crystal & space group & functional & remark & result \\
\hline
LaAu2Si2 (lanthanum gold silicide) & I4/mmm, tetragonal & r2SCAN & - & calculated density 9.98 g/cm³; formation energy with respect to competing phases -33 meV/atom; cohesion energy 4.72 eV/atom; density of states at the Fermi level 0.26 per eV per atom \\
Fe2OCl2 & Fddd, orthorhombic & PBE+U & - & enthalpy of formation -1.34 eV/atom \\
K2AgCuF6 & P21/m & r2SCAN & - & calculated density 4.14 g/cm³; formation energy with respect to competing phases 12 meV/atom; cohesion energy 3.60 eV/atom; density of states at the Fermi level 0.11 per eV per atom \\
BaSr2WO6 & R3 & PBE0 & - & calculated E_gap 5.33 eV \\
Sr2MnSbO6 & C2/m, monoclinic & r2SCAN & - & atomic volume 12.5 A^3/atom \\
Bi2HBO5 & Cm, monoclinic & r2SCAN & - & enthalpy of formation -1.59 eV/atom \\
CaNi2GaO6 (calcium nickel gallium oxide) & C2/m, monoclinic & r²SCAN+rVV10 & the magnetic order is undecided & largest local moment 0.48 μ_B; magnetic polarization J 0.10 T; energetic preference for ferromagnetism over the lowest-lying alternative ordering 1 meV per magnetic atom \\
Cs2Cr2Br5Cl & Cmmm, orthorhombic & r²SCAN+U+rVV10 & - & calculated density 4.50 g/cm³; formation energy with respect to competing phases 26 meV/atom \\
Li7Cr2Mn4P6 (lithium chromium manganese phosphide) & P1, triclinic & r2SCAN & - & atomic volume 15.5 A^3/atom \\
CoSiTe & P21/c & r2SCAN & - & calculated density 6.98 g/cm³; formation energy with respect to competing phases 170 meV/atom; cohesion energy 4.04 eV/atom \\
Lu2ZnO4 (lutetium zinc oxide) & Fd-3m, cubic & r2SCAN & - & net magnetization 0.00 Bohr magnetons per atom \\
Ag7Br9 (silver bromide) & Imm2, orthorhombic & HSEsol & - & largest local moment 0.07 μ_B; magnetic polarization J 0.00 T \\